a-In–Ga–Zn–O with cation ratio In:Ga:Zn = 4:1:1, 12 Ga atoms, defect-free, quenched sample 4 by DFT (r2SCAN) (remark: not checked against measurements; a learned potential made the glass) -> initial-state Ga 1s core-level shift (CLS) from the mean binding energy of all Ga sites, averaged over the 3 with 4 O nearest neighbours 0.10 eV, initial-state Ga 1s core-level shift (CLS) from the mean binding energy of all Ga sites, averaged over the 6 with 5 O nearest neighbours -0.03 eV, initial-state Ga 1s core-level shift (CLS) from the mean binding energy of all Ga sites, averaged over the 3 with 6 O nearest neighbours -0.05 eV
amorphous InGaZnO4 (cooled at 3 K/ps), 24 Ga atoms, defect-free, quenched sample 1 by DFT (r2SCAN) (remark: not checked against measurements; a learned potential made the glass) -> initial-state Ga 1s core-level shift (CLS) from the mean binding energy of all Ga sites, averaged over the 15 with 4 O nearest neighbours -0.05 eV, initial-state Ga 1s core-level shift (CLS) from the mean binding energy of all Ga sites, averaged over the 9 with 5 O nearest neighbours 0.08 eV
a-In–Ga–Zn–O with cation ratio In:Ga:Zn = 1:1:4, 12 Ga atoms, defect-free, quenched sample 1 by DFT (r2SCAN) (remark: not checked against measurements; a learned potential made the glass) -> initial-state Ga 1s core-level shift (CLS) from the mean binding energy of all Ga sites, averaged over the 11 with 4 O nearest neighbours 0.00 eV
a-In–Ga–Zn–O with cation ratio In:Ga:Zn = 1:3:6, 21 Ga atoms, defect-free, quenched sample 3 by DFT (r2SCAN) (remark: not checked against measurements; a learned potential made the glass) -> initial-state Ga 1s core-level shift (CLS) from the mean binding energy of all Ga sites, averaged over the 19 with 4 O nearest neighbours 0.00 eV
a-In–Ga–Zn–O with cation ratio In:Ga:Zn = 1:3:2, 36 Ga atoms, defect-free, quenched sample 5 by DFT (r2SCAN) (remark: not checked against measurements; a learned potential made the glass) -> initial-state Ga 1s core-level shift (CLS) from the mean binding energy of all Ga sites, averaged over the 28 with 4 O nearest neighbours 0.03 eV, initial-state Ga 1s core-level shift (CLS) from the mean binding energy of all Ga sites, averaged over the 7 with 5 O nearest neighbours -0.11 eV